Simulation summary

- titanium vanadium oxide (TiV$_{2}$O$_{4}$) [Fd-3m, No. 227]: r²SCAN+U volume 11.1 Å³/atom
- zirconium nickel silicide (ZrNi$_{2}$Si$_{2}$) [I4/mmm, No. 139], (001) facet: the study of adsorption in HSE06+D4 (starting from r²SCAN's structures) adsorption energy of CH3 by HSE06+D4 -0.58 eV